{"formula": "CsS2Sc", "sg": "P63/mmc, #194", "xc": "r2SCAN, of the electrons alone, at long wavelengths", "birefringence": 0.194, "real part of the refractive index": 2.317}
{"formula": "C2N4Th", "sg": "I4/mcm, #140", "xc": "r2SCAN, of the electrons alone, at long wavelengths", "birefringence": 0.751, "real part of the refractive index": 2.197}
{"formula": "BBiF6", "sg": "P21, #4", "xc": "r2SCAN, of the electrons alone, at long wavelengths", "birefringence": 0.065, "real part of the refractive index": 1.601}
{"formula": "BaC4O4", "sg": "C2/m, #12", "xc": "r2SCAN, of the electrons alone, at long wavelengths", "birefringence": 0.412, "real part of the refractive index": 1.772}
{"formula": "BaCl6LaLi", "sg": "P3, #143", "xc": "r2SCAN, of the electrons alone, at long wavelengths", "birefringence": 0.034, "real part of the refractive index": 1.833}
{"formula": "HgCdS2", "sg": "R-3m", "xc": "r2SCAN, of the electrons alone, at long wavelengths", "birefringence": 0.746, "real part of the refractive index": 2.478}
{"formula": "BaMgF4", "sg": "Cmc21", "xc": "r2SCAN, of the electrons alone, at long wavelengths", "birefringence": 0.027, "real part of the refractive index": 1.499, "expt.": "refractive index 1.4705 (single crystal, at 480.125 nm, middle principal value, 295 K)"}
{"formula": "As12ReSn2Tc5", "sg": "Fmm2, #42", "xc": "r2SCAN, of the electrons alone, at long wavelengths", "birefringence": 0.015, "real part of the refractive index": 4.936}